Simulation summary

formula	functional	remark	migration barrier of the Rh vacancy (along [-111]) [eV]	migration barrier of the Rh vacancy (along [1-45]) [eV]	migration barrier of the Rh self-interstitial (along [-111]) [eV]	migration barrier of the Rh self-interstitial (along [1-45]) [eV]
Rh self-diffusion along the Σ7 (321)[-111] symmetric tilt grain boundary in fcc Rh	DFT (r2SCAN)	this method missed its lab check	0.52	0.85	0.86	1.20